First-principles data

Y3Se2S2 (C2/m) by r²SCAN+rVV10 => real permittivity ε′ at 633 nm 3.0, imaginary part of the dielectric function at 633 nm 0.80
Rb2Cu2ZrSe4 (C2/m) by r²SCAN+rVV10 => cell volume per atom 24.1 Å³/atom
Y3MgAl (Cmcm) by r2SCAN meta-GGA (remark: metallic, and in good metals electrons carry most of the heat) => bulk/shear modulus ratio 1.43, longitudinal sound velocity vL 5.07 km/s, shear wave velocity 3.05 km/s, average acoustic velocity 3.37 km/s, Debye temp. 335 K, minimum lattice thermal conductivity κ_min 0.69 W/m-K
Zr5S4 (I4/m) by r2SCAN meta-GGA => cell volume per atom 20.6 Å³/atom
Ca2Pt4InGa3 (P-4m2) by r2SCAN meta-GGA => plasma frequency ωp 3.98 eV, rms Fermi velocity ⟨v_F²⟩^(1/2) 5.06 ×10⁵ m/s, ρλ 16.9 ×10⁻¹⁶ Ω m², plasma frequency along the direction where it is lowest 3.47 eV, Drude plasma energy (maximum over directions) 4.22 eV, resistivity scaling figure of merit ρλ for the best axis 14.6 ×10⁻¹⁶ Ω m²
CuSnAsSe3 (P2_1/m) by r2SCAN meta-GGA => band center ε_4s − E_VBM of occupied As states -10.70 eV, arsenic 4p occupation number per atom 2.8, selenium 4p occupation number per atom 4.5, band center ε_4p − E_VBM of occupied Se states -3.22 eV
Ba4NiOs2O12 (R-3m) by r²SCAN+U => average atomic basin volume of barium from Bader analysis 21.2 Å³, average atomic basin volume of nickel from Bader analysis 8.8 Å³, average atomic basin volume of osmium from Bader analysis 9.3 Å³, average atomic basin volume of oxygen from Bader analysis 12.2 Å³
C10H8Cl2MnN2 (Pban) by r²SCAN+rVV10 => hull distance 186 meV/atom, cohesive energy (E_coh) 5.07 eV/atom, ρ 1.88 g/cm³
SrCa8As6 (R-3) by r²SCAN+rVV10 => hull distance 20 meV/atom, cohesive energy (E_coh) 3.90 eV/atom, ρ 3.30 g/cm³
MgGaON (Pca2_1) by r2SCAN meta-GGA => 44 component of the elastic stiffness tensor in Voigt notation 63.3 GPa, 55 component of the elastic stiffness tensor in Voigt notation 77.2 GPa, 66 component of the elastic stiffness tensor in Voigt notation 66.7 GPa
CuScSnSe3 (Cmcm) by HSE06 hybrid DFT => calculated minimum vertical gap between the valence and conduction bands 1.79 eV, calculated band gap including spin-orbit coupling 1.30 eV, calculated Eg^dir (with SOC) 1.73 eV
LaSbO4 (P21/c) by r2SCAN meta-GGA => me* along b 0.53 m_e, me* at 5° from the ab-plane normal 0.58 m_e, electron effective mass at 5° from the a axis 1.1 m_e